* monoclinic Ca6Si2SO (C2/m): HSEsol (remark: doubtful: it includes the strain energy of another functional's geometry) energy relative to the composition-weighted average of Ca3SiO and Ca3SiS in their Imma forms 37.71 meV atom⁻¹
* TaCuZn2 (P4/mmm), (110) surface, 3.9 Å film: r2SCAN workfunction 4.24 eV